DFT results

We ran r²SCAN on a potassium substitutional in cubic diamond (carbon) (net charge: +1, number of unpaired electrons: 2) and found that its distance from K to C (the 2 nearest C) is 1.84 Å, its stretching force constant between K and C (the 2 nearest C) is 18.7 eV/Å², its distance from K to C (the 3rd to 4th nearest C) is 2.13 Å and its stretching force constant between K and C (the 3rd to 4th nearest C) is 12.0 eV/Å².